Computed values

formula  case  functional  remark  initial-state O 1s core-level binding energy shift relative to the O average in the defect-free film [eV]  initial-state ΔBE(O 1s) vs. the same atom without the defect [eV]
a-InGaZnO4 at a low density of 5.53 g/cm³  O atom (bonded to 2 Ga and 1 Zn; 2.83 Å from the defect) at an O vacancy holding one H (charge -1; as H on metal; the missing O was bonded to 1 Ga and 2 Zn; nearest metals Zn at 1.8 Å, Zn at 2.5 Å, Ga at 2.7 Å, Zn at 3.4 Å and Ga at 3.8 Å)  r2SCAN  not checked against measurements; a learned potential made the glass; metals trap two of the electrons, and in HSE06 such forms are almost never as stable as charge +1; without the cell's charged background, about 0.2 eV higher per unit of positive charge; with the core hole its sign may differ  -0.23  0.03